MgCu2SnSe4 (I-42m), neutral Se vacancy, 32-atom cell | HSE06 hybrid DFT | calculated width of the largest electronic gap close to EF: 1.067 eV | calculated HOMO-LUMO energy gap ΔEHL: 1.067 eV